DFT results

According to DFT-r2SCAN, MnP-type NiSi with Sn substituted on Ni sites at the (110) twin boundary (1 solute atom per 0.68 nm²) (remark: not checked against measurements) has a solute binding energy at the most stable site relative to a substitutional site in bulk NiSi, negative if bound of -0.80 eV.